Simulation summary

MACE-MPA-0 (machine-learned potential) run on PtAgCu2 in I-4m2 finished: lowest zone-center optical phonon frequency (negative if imaginary) = 116.8 cm-1
PBE run on ordered Mg2Sn0.5Si0.5 in P4/mmm finished: bulk modulus B = 47 GPa
r2SCAN+rVV10 run on ordered ZnSe0.5Te0.5 in P-4m2, +2% strain applied along the [001] axis finished: harmonic mean of the directional hole effective masses = 0.242 m₀
PBEsol run on ordered Sc0.5Al0.5N in P4/nmm finished: heat of formation = -1.65 eV atom⁻¹